First-principles data

Ti₃ZnC in P6₃/mmc, hexagonal by rMS-RPBEl => DOS within ~0.2 eV of EF 0.749 states/eV per atom
Hf₄ZnC₂S in P-6m2, hexagonal, in the Hf₄ZnN₂S lattice by hybrid DFT (HSE06) => DOS within ~0.2 eV of EF 0.341 states/eV per atom